Calculated properties

Task: estimate the r2SCAN with spin–orbit coupling result for hole-type charge carriers in HgAl2Te4 [I-4].
Answer: peak relaxation-time-normalized power factor at 300 K with S at least 100 μV K⁻¹ in absolute value 7.0 ×10¹⁰ W/(m K² s)

Q: What does r2SCAN+rVV10 give for Mn2TiTe6 [C2/m] (at 300 K)?
A: The cubic anharmonic force as a percentage of the harmonic force at classical thermal displacements is 23, the % of heat-carrying phonon scattering from 4ph processes is 13 and the percent of lattice heat conduction due to interband phonon tunneling is 3.